* LaMg₆Ga₂ (P4/mmm, #123), Seᵢ: r2SCAN meta-GGA E_b of one added Se atom 1.04 eV, lattice volume expansion due to a single selenium interstitial 29.5 Å^3, change in total magnetization of the cell upon insertion of one Se atom 0.00 Bohr magnetons
* Ni₅Si₂ (Cccm, #66), Seᵢ: r2SCAN meta-GGA (remark: with one Si atom pushed out of its site, with the framework broken) E_b of one added Se atom -1.93 eV
* monoclinic dysprosium oxide (C2/m, #12), Seᵢ: r2SCAN meta-GGA (remark: with the framework broken) E_b of one added Se atom -3.07 eV